Computed values

trigonal ordered WS0.5Se1.5 (space group P3m1, #156), Bi incorporated on the W sublattice (next to 3 S and 3 Se), substituted fraction x = 1/8 by r2SCAN+D3(BJ) => total spin moment ms of the cell 1 Bohr magnetons, highest spin magnetic moment among all atomic sites 0.224 Bohr magnetons
8H-SiC, N incorporated on the C sublattice (site 1 of 4), dopant: N, 4.17% by LDA (remark: doubtful) => total spin moment ms of the cell 0.000 Bohr magnetons, highest spin magnetic moment among all atomic sites 0.000 Bohr magnetons